DFT results

Li3CrV4O8 (C2/m) by r2SCAN+U => density 4.59 g/cm³, energy above competing phases 10 meV/atom
Bi2 Ge2 Se5 (P$\bar{3}$m1) by r2SCAN+rVV10 => density-of-states mass of the electrons 0.24 mₑ, density-of-states mass of the holes 0.47 mₑ, electrons' least distance to the next band, among the states near their edge 0.53 eV, electron mass in the lightest direction 0.15 mₑ, electron mass in the heaviest direction 0.95 mₑ, distance from the electrons' edge to the other spin's 0.00 eV
B4 C1 (Cm) by r2SCAN+rVV10 => bulk modulus 248 GPa; vs experiment: B4 C1 (R-3m): bulk modulus = 234.9 GPa (ceramic, 298 K, ultrasonic)
NaSr3RuO6 (R-3c) by r2SCAN meta-GGA => formation energy -2.43 eV per atom
Al2 Pd3 (I4/mmm) by isotropic Eliashberg theory in r2SCAN => superconducting temperature by isotropic Eliashberg theory 0.0 K
Sb1 Se2 (Cmc2$_{1}$) by r2SCAN+rVV10 => formation energy -0.23 eV per atom
Bi4 S7 Sn1 (P$\bar{3}$m1) by HSE06+D3 => calculated band gap 0.95 eV
Na2 O25 Ti12 (P1) by GW (G₀W₀@r2SCAN) => calculated band gap 4.86 eV
ordered BeTe$_{0.6}$Se$_{0.4}$ (C2) by r2SCAN with independent particles and HSE06's gap, at long wavelengths => long-wave birefringence by independent particles 0.002, long-wave refractive index by independent particles 2.53
Cd1 Mg2 Se5 Zn2 (C2) by r2SCAN meta-GGA => bulk modulus 56 GPa
K3Ta(O2)4 (I-42m) by r2SCAN meta-GGA => density 3.93 g/cm³, energy above competing phases 123 meV/atom, cohesive energy 4.34 eV/atom
N2 O1 Ti1 Zn2 (Cmc2$_{1}$) by r2SCAN meta-GGA => static dielectric constant 12.5
Hf2 N4 Zr1 (Pnma) by r2SCAN+rVV10 => volume 12.1 Å³ per atom
Hf2SnN MAX phase (P63/mmc), (20-23) surface by r2SCAN meta-GGA => surface energy 1.38 J/m²
Bi8Te3 (R-3m) by HSE06 hybrid DFT => density 8.89 g/cm³, energy above competing phases 7 meV/atom
Ca1 Mn1 Si1 (P4/nmm) by r2SCAN meta-GGA => bulk modulus 58 GPa